Within r2SCAN meta-GGA, ZrSiO4 (I41/amd) (+1.5% biaxial strain in the (100) plane) is found to have a hole effective mass (harmonic mean over directions) of 2.308 m₀, an E<sub>strained</sub> − E<sub>unstrained</sub> of 7.628 meV per atom and an average in-plane stress (tensile positive) of 7.597 GPa.
ordered Sc<sub>0.5</sub>In<sub>0.5</sub>N (Pna2<sub>1</sub>, no. 33) was studied in WC (remark: doubtful), where its hole effective mass (harmonic mean over directions) equals 2.056 m₀.
Within DFT (PBE), GeSi2 (Cm) (+1.5% uniaxial strain along [001], other dimensions held) is found to have a hole effective mass (harmonic mean over directions) of 0.169 m₀, an E<sub>strained</sub> − E<sub>unstrained</sub> of 2.193 meV per atom and a uniaxial stress (tension positive) of 2.159 GPa.
cubic LaAlO<sub>3</sub> (+2% biaxial strain in the (111) plane, other dimensions held) was studied in PBE+D4 (remark: doubtful), where its hole effective mass (harmonic mean over directions) equals 0.932 m₀.
Zn3SeTe2 (I-4m2) was studied in mBJ, where its hole effective mass (harmonic mean over directions) equals 0.329 m₀.
Within DFT (PBEsol), Lu<sub>2</sub>NAs (P3m1, no. 156) (remark: doubtful) is found to have a hole effective mass (harmonic mean over directions) of 1.026 m₀.
ZrGeSi<sub>4</sub>O<sub>12</sub> (C2, no. 5) was studied in DFT (PBEsol) (remark: doubtful), where its hole effective mass (harmonic mean over directions) equals 2.507 m₀.
PbBeS<sub>2</sub> (P3m1, no. 156) was studied in r2SCAN meta-GGA (remark: doubtful), where its hole effective mass (harmonic mean over directions) equals 0.603 m₀.
Within optB86b-vdW, YLu<sub>2</sub>AlN<sub>4</sub> (R3m, no. 160) (remark: doubtful: the gap is so narrow that the bands may be inverted) is found to have a hole effective mass (harmonic mean over directions) of 0.378 m₀.
Within r2SCAN meta-GGA, MgZnSi2O6 (R3) is found to have a hole effective mass (harmonic mean over directions) of 2.151 m₀.
Within GLLB-SC, InAl<sub>2</sub>P<sub>3</sub> (Cmc2<sub>1</sub>, no. 36) is found to have a hole effective mass (harmonic mean over directions) of 0.420 m₀.
Within RPBE, Ruddlesden-Popper Sr2ZrO4 (I4/mmm) (+2.4% biaxial strain in the (001) plane) is found to have a hole effective mass (harmonic mean over directions) of 1.604 m₀, an E<sub>strained</sub> − E<sub>unstrained</sub> of 10.97 meV per atom and an average in-plane stress (tensile positive) of 4.515 GPa.